{"formula": "Sr2Cu(100) surface", "sg": "#140", "case": "film 11.4 angstroms in thickness", "xc": "r²SCAN+D4+SOC", "electronic density of states near the Fermi level (within about 0.2 eV) [states/eV per atom]": 0.788}
{"formula": "RhAuIn4(101) surface", "sg": "#123", "case": "film 7.4 angstroms in thickness", "xc": "r2SCAN", "remark": "doubtful", "electronic density of states near the Fermi level (within about 0.2 eV) [states/eV per atom]": 0.488}
{"formula": "MgNbRuAl(110) surface", "sg": "#216", "case": "film 13.3 angstroms in thickness", "xc": "PBEsol", "surface energy [J m-2]": 2.03}
{"formula": "In4HfTiSe6", "sg": "Pm", "xc": "MGGAC", "theoretical band gap [eV]": 0.00}
{"formula": "MgSc2InN", "sg": "#123", "xc": "PBEsol", "electronic density of states near the Fermi level (within about 0.4 eV) [states/eV per atom]": 0.274}
{"formula": "AlB2", "case": "(11-20)-oriented slab, approximately 8 Å thick", "xc": "r2SCAN", "E_vac − E_F [eV]": 4.95}
{"formula": "MgNi5", "sg": "Cmmm", "xc": "PBEsol", "electronic density of states near the Fermi level (within about 0.2 eV) [states/eV per atom]": 1.286, "DOS spin polarization near E_F [%]": -62.15, "shear modulus (VRH average) [GPa]": 83.50, "polycrystalline Young's modulus (Hill) [GPa]": 215.8, "maximum local spin moment [μ_B]": 0.444, "Poisson's ratio (Voigt–Reuss–Hill average)": 0.292}
{"formula": "Zr2PtGe(100) surface", "sg": "#11", "case": "film 10.2 angstroms in thickness", "xc": "HSE06", "remark": "doubtful: it includes the strain energy of another functional's geometry", "surface energy [J m-2]": 1.78}
{"formula": "Ti2WMoTe8", "sg": "#25", "case": "Ta substituting for Mo (TaMo), on 1 of 4 sublattice sites", "xc": "LDA", "electronic density of states near the Fermi level (within about 0.4 eV) [states/eV per atom]": 0.764}
{"formula": "YSc5SiSe3S2", "sg": "Cm", "xc": "LDA", "remark": "doubtful: it includes the strain energy of another functional's geometry", "enthalpy of formation [eV/atom]": -1.82}
{"formula": "U4O8BrCl3", "case": "sheet", "xc": "r2SCAN", "remark": "doubtful", "IP [eV]": 6.23}
{"formula": "LaHfAs2(11-20) surface", "sg": "#166", "case": "film 10.0 angstroms in thickness", "xc": "PBEsol", "electronic density of states near the Fermi level (within about 0.2 eV) [states/eV per atom]": 0.363}